Calculations on LaBi₃Fe₄O₁₂ (space group Pm, monoclinic) with r2SCAN0 yield a calculated widest gap near the Fermi level of 3.504 eV, a calculated gap between filled and empty levels of 3.504 eV and a largest spin moment on one atom of 4.264 μB.
Calculations on La2AgSi3 (space group P-6m2) with r2SCAN+SOC (remark: doubtful: it includes the strain energy of another functional's geometry) yield an energy of formation of -0.66 eV per atom.
With HSE06, we obtain for B_S (4-fold site) in Chevrel-phase Mo₃S₄ (1 in 16) a calculated gap between filled and empty levels of 0.000 eV.
Calculations on YTaN₂O (space group Pmc2₁, orthorhombic) with LAK (remark: doubtful) yield a mean electron mass of 1.08 electron masses.
With PBEsol, we obtain for Nb₂V₃Al (space group P6₃/mmc, hexagonal) an elastic constant C33 of 331.6 GPa, an elastic constant C44 of 65.67 GPa, a Poisson's ratio (Hill average) of 0.359, a longitudinal speed of sound in a polycrystal of 6.160 km/s, a transverse speed of sound in a polycrystal of 2.890 km/s and an elastic Debye temperature of 394.1 K.
Calculations on v_Sc× (site 7 of 7) in ordered Sc₇Hf₀.₅Ti₀.₅ (space group Amm2, orthorhombic) (32-atom cell, from the pure elements) with WC (remark: doubtful: it includes the strain energy of another functional's geometry) yield a defect formation energy of 2.39 eV.
Calculations on In5AsSb4 (space group Imm2) with HISS yield a calculated smallest direct gap of 0.439 eV.
Calculations on the Ag₄Cu(110) surface (space group P4/mmm, tetragonal) (4.0 Å film) with LDA (remark: doubtful) yield a density of states within about 0.2 eV of the Fermi level of 0.364 states/eV per atom.
Calculations on Mo₃S₄Te₂ (space group Cm, monoclinic) with rVV10 yield a volume of 21.0 Å³ per atom.
Calculations on Sc substituting for W in wolframite-type MgWO4 (space group P2/c) (1 in 4) with TPSS yield a net spin moment of the cell of 3 μB and a largest spin moment on one atom of 0.633 μB.
With MS1, we obtain for a neutral Li interstitial in NiAl2O4 (space group Imma) (28-atom cell, from the pure elements) (remark: doubtful: it includes the strain energy of another functional's geometry) a defect formation energy of 2.04 eV.
Calculations on ordered IrAl₀.₅Ga₀.₅O₄ (space group Imm2, orthorhombic) with HSE06 yield a density of states within about 0.4 eV of the Fermi level of 0.165 states/eV per atom and an energy of mixing from IrGaO4 and IrAlO4 in the I41md structure of 2.300 meV/atom.
Calculations on the Hf₂CuZn₆(101̄0) surface (space group P3̄m1, trigonal) (9.2 Å film) with HSE12s yield a density of states within about 0.2 eV of the Fermi level of 0.472 states/eV per atom.
Calculations on Sn_Ti in AlB2-type TiB₂ (1 in 8) with r2SCAN+SOC yield a substitution energy of 7.94 eV.
Calculations on TiTaWAl (space group F-43m) with PET-OMat-S (machine-learned potential) yield a bulk modulus of 176 GPa.
Calculations on the AgCuF₆(112̄0) surface (space group R3̄, rhombohedral) (7.9 Å film) with HISS yield an ionization potential of 11.12 eV.
With PBEsol, we obtain for the ScZr₂Rh₄Zn(112̄0) surface (space group R3̄m, rhombohedral) (11.2 Å film) a surface energy of 1.79 J/m².
With GAM, we obtain for I_S (site 3 of 5) in Hf₃S₅Te (space group P3m1, trigonal) (1 in 20) a density of states within about 0.4 eV of the Fermi level of 0.283 states/eV per atom.
With r2SCAN, we obtain for Hf_Zr in ZrTiVN₃ (space group P3m1, trigonal) (1 in 4) (remark: doubtful: the cells may differ in a second way, such as a distortion that only some of them made, so their differences needn't come from the stated change) a lattice constant a of 3.065 Å, a lattice constant c of 7.422 Å, a mean distance from the doped site to its 6 nearest neighbours of 2.210 Å and a change in volume per atom of -0.108 %.
With PBEsol+DMFT, we obtain for the ZrMnGe₂(101) surface (space group P4/nmm, tetragonal) (10.4 Å film) a largest lasting moment of a d shell in the paramagnet of 3.600 μB and a largest instantaneous moment of a d shell of 3.734 μB.
Calculations on Ge_Ga in Y₂Co₂Ga (space group C2/m, monoclinic) (1 in 6) with r2SCAN yield a density of states within about 0.4 eV of the Fermi level of 0.717 states/eV per atom, a spin polarisation near the Fermi level of -24.83 % and a largest spin moment on one atom of 1.271 μB.
Calculations on Na substituting for Sr in SrLa2Ag (space group P4mm) (1 in 8) with PBEsol yield a substitution energy of 0.48 eV.
With HSE06, we obtain for BiSbGa₂O₆ (space group Cm, monoclinic) a volume of 13.2 Å³ per atom.
With r2SCAN, we obtain for Fr₂NiHF₃ (space group Fmm2, orthorhombic) an energy of formation of -1.95 eV per atom.
Calculations on v_P× (site 1 of 3) in La₂MnIr₃P₄ (space group P4̄m2, tetragonal) (30-atom cell, from the pure elements) with HSE06 (remark: doubtful: it includes the strain energy of another functional's geometry) yield a defect formation energy of -3.55 eV.
Calculations on Hg_Al (site 1 of 2) in WPt₁₂Al₃ (space group P4/mmm, tetragonal) (1 in 6) with r2SCAN yield a substitution energy of 3.19 eV.
Experimentally, SeO2 (selenolite, tetragonal, P42/mbc) has a density of 4.161 g/cm³ (299 K, X-ray diffraction). Calculations on SeO₂ (space group P4₁2₁2, tetragonal) with PBEsol yield a density of 4.361 g/cm³, a mean distance to the nearest neighbour of 1.697 Å, a lattice constant a of 4.921 Å, a lattice constant c of 6.977 Å and a mean distance from Se to its 4 nearest neighbours of 1.915 Å.
With SCAN+rVV10, we obtain for the (11-20) surface of HfAuAl (space group P63/mmc) (6.7 Å film) a work function of 4.82 eV.
With BEEF-vdW, we obtain for Cr_P× (9-fold site) in UCr₆P₄ (space group P6̄m2, hexagonal) (33-atom cell, from the pure elements) (remark: doubtful: it includes the strain energy of another functional's geometry) a defect formation energy of 2.71 eV.
With PBEsol, we obtain for the BaLa₂Pt(112̄0) surface (space group R3̄m, rhombohedral) (8.4 Å film) a surface energy of 0.77 J/m².
Calculations on Sb_Ge (site 3 of 3) in La₂Pt₃AgGe₄ (space group C222, orthorhombic) (1 in 12) with r2SCAN+SOC (remark: doubtful: it includes the strain energy of another functional's geometry) yield a substitution energy of -0.26 eV.
With WC, we obtain for a film with its surfaces parallel to the (010) planes of MgCdHgS₃ (about 8 Å thick ({100} on the underlying tetragonal axes), with Te for the outermost S) an electron affinity of 3.76 eV.